Computed values

1. Ti3Se (110) surface in I-4, slab thickness = 14.2 Å: HSE06 hybrid DFT E_vac − E_F 3.17 eV
2. Rh3Mn2In in P4/mmm: r2SCAN meta-GGA average DOS within approximately ±0.4 eV of the Fermi level 0.643 states/eV per atom, spin polarisation near the Fermi level 51.75 %, largest local spin magnetic moment μ_spin 3.876 Bohr magnetons
3. La4Br5Cl in C2/m, (010) surface, 4.0 Å film: HSE06 hybrid DFT (remark: doubtful: this k-mesh is coarse for a metal) ionization energy 2.76 eV
4. NaICl2 (11-20) surface in P6_3/mmc, slab thickness = 10.9 Å: r2SCAN meta-GGA specific surface energy 0.12 J/m^2
5. GaZnAg3Mg (100) surface in P2_1/m, slab thickness = 14.8 Å: HISS (remark: doubtful: it includes the strain energy of another functional's geometry) specific surface energy 0.97 J/m^2
6. Ti2MoCu in P4/mmm, (110) surface, 4.5 Å film: r2SCAN meta-GGA average distance from each atom to its closest neighbor 2.515 Å, film thickness (nucleus to nucleus) 2.110 Å, smallest interatomic separation 2.507 Å
7. PdMoV2 (110) surface in P4/mmm, slab thickness = 10.8 Å: HSE06 hybrid DFT calculated band gap 0.00 eV
8. Cr3CoTe8 in C2/m, sheet, 2 layers: HSE12s net spin moment 0.69 μB/atom
9. Al2PAs (100) surface in Pmn2_1, slab thickness = 7.9 Å: HSE06 hybrid DFT specific surface energy 0.79 J/m^2
10. CaCoSb2 in P4/nmm, (100) surface, 8.5 Å film: HISS E_vac − E_F 4.26 eV
11. PtFe8 (100) surface in I4/mmm, slab thickness = 8.6 Å: HSE06 hybrid DFT calculated band gap 0.00 eV
12. Hf5S8 in R-3m, N substituting for S (3-fold site), 1 in 16: DFT (PBEsol) average DOS within approximately ±0.4 eV of the Fermi level 0.284 states/eV per atom